First-principles data

Compound, Space group, Case, Functional, Remark, Ionization energy [eV], lab value
cubic Sr2NF(001) slab, "Fd-3m, cubic", 7.9 Å thick film, r2SCAN+D4, -, 2.5, -
PbS, P21/m, "(010) surface, 4.0 Å film", HSE06, -, 5.1, PbS (Fm-3m): ionisation energy 5 eV (photoemission threshold)
BeSiSb2, I-42d, "(110) surface, 10.2 Å film", LDA, -, 4.8, -
rhombohedral LaH2Cl, "R-3m, rhombohedral", "two-dimensional (2D) nanosheet, thickness 1 layer", TASK, -, 6.5, -
Rb2GeBr2I2, I4/mmm, "(100) surface, 13.6 Å film", TM, -, 5.0, -
monoclinic SrRuPb2O6(001) slab, "P2_1/c, monoclinic", 4.1 Å thick film, r²SCAN, -, 4.4, -
monoclinic CoC4N2H8O4, "C2/m, monoclinic", "two-dimensional (2D) nanosheet, 2-layer-thick film", HSE06+D3, -, 6.5, -
orthorhombic BaCu2Se2(001) slab, -, 21.3 Å thick film, HSE12s, -, 3.6, -
BaWFeP2, I-4m2, "(100) surface, 3.8 Å film", vdW-DF2, -, 4.5, -
ScOCl, -, two-dimensional (2D) nanosheet, rSCAN, -, 8.8, -
monoclinic In2AlAs2Sb(010) slab, "Cm, monoclinic", 10.8 Å thick film, TPSS, -, 4.9, -
monoclinic W4MoS7Se3, "Cm, monoclinic", "two-dimensional (2D) nanosheet, 2-layer-thick film", r2SCAN+rVV10+SOC, doubtful, 5.6, -